| Compound | Space group | Case | Theory | Onset of strong absorption (10 per μm) [eV] | Reflectance at 589 nm [%] | Refractive index at 589 nm | Extinction coefficient at 589 nm | Refractive index at 193 nm | Extinction coefficient at 193 nm |
|---|---|---|---|---|---|---|---|---|---|
| Na2CdBr4 | Cmmm | - | mTASK | 5.861 | 5.422 | 1.607 | 0.000 | 1.986 | 0.329 |
| sulfuric anhydride | P-42_1c, no. 114 | - | TPSSh | 7.973 | 5.967 | 1.647 | 0.000 | 1.861 | 0.000 |
| SrN6 | P2_1/m, no. 11 | uniaxial strain ε = +1.5% along [100] | HSE06 | 5.619 | 10.09 | 1.931 | 0.000 | 3.194 | 1.488 |
| ZnPb3O4 | Amm2, no. 38 | - | r²SCAN | 2.144 | 24.23 | 2.861 | 0.444 | 1.836 | 1.484 |